Calculated properties

AgLaSrSTe2 (space group Cmcm)
functional: WC
m_h* (harmonic average over directions): 0.505 m₀

In2Rb2As2O (space group C2/m)
functional: hybrid DFT (HSE06)
remark: doubtful
m_h* (harmonic average over directions): 0.500 m₀

Mo2S2SeTe (space group C2/m), sheet, 3 layers
functional: rVV10
m_h* (harmonic average over directions): 0.975 m₀

BaSrCrO4 (space group P21/m)
functional: r²SCAN+rVV10
remark: doubtful
m_h* (harmonic average over directions): 5.044 m₀

CrYLaN4 (space group P2_1/m)
functional: OFR2
m_h* (harmonic average over directions): 1.610 m₀

TcKRb2O4 (space group I-4)
functional: DFT (PBEsol)
remark: doubtful
m_h* (harmonic average over directions): 5.480 m₀

PbMgS2 (space group C2/m)
functional: DFT (r2SCAN)
m_h* (harmonic average over directions): 0.696 m₀

In2Ca2S5 (space group P-3m1)
functional: rSCAN
m_h* (harmonic average over directions): 0.746 m₀

Cs2GeBr5I (space group I4mm)
functional: hybrid DFT (HSE06)
m_h* (harmonic average over directions): 1.117 m₀

IrPTe (space group P2_1/c)
functional: DFT (r2SCAN)
m_h* (harmonic average over directions): 0.344 m₀

Fe2Si7GeAs3P5 (space group P1)
functional: DFT (PBEsol)
m_h* (harmonic average over directions): 2.199 m₀
median optical transition energy E_med: 3.420 eV
energy of mixing ΔE_mix (reference states: Fe2Si8As3P5 and Fe2Ge8As3P5, both in space group P1): 5.964 meV per atom

Sr2SbBr (space group I4_1/amd)
functional: DFT (r2SCAN)
m_h* (harmonic average over directions): 0.460 m₀
G_Hill: 17.44 GPa
polycrystalline Young's modulus (Hill): 42.89 GPa
stiffness matrix element C11: 76.35 GPa
stiffness matrix element C12: 12.81 GPa
stiffness matrix element C13: 10.64 GPa

Sc3LuH4O4Se4 (space group Cm)
functional: DFT (r2SCAN)
remark: doubtful
m_h* (harmonic average over directions): 0.690 m₀

Ge2SnSiO8 (space group Imm2)
functional: DFT-LDA
m_h* (harmonic average over directions): 1.319 m₀

Sr4SeSI4 (space group C2/m)
functional: rev-vdW-DF2
m_h* (harmonic average over directions): 0.674 m₀
G_Hill: 9.99 GPa
polycrystalline Young's modulus (Hill): 25.41 GPa
maximum zone-centre phonon frequency ω_max of the modelled cell: 197.8 cm⁻¹
energy of mixing ΔE_mix (reference states: Sr2SI2 and Sr2SeI2, both in space group P-3m1): 2.103 meV per atom
isotropic Poisson ratio (VRH): 0.272

Rb2PoCl6 (space group I4/m)
functional: DFT (PBEsol)
remark: doubtful
m_h* (harmonic average over directions): 2.222 m₀